First-principles data

Q: What does DFT-r2SCAN give for the (103) surface of Li2Ti3Pd2CuIn3 [I-4m2]?
A: The γ_surf is 1.52 J/m².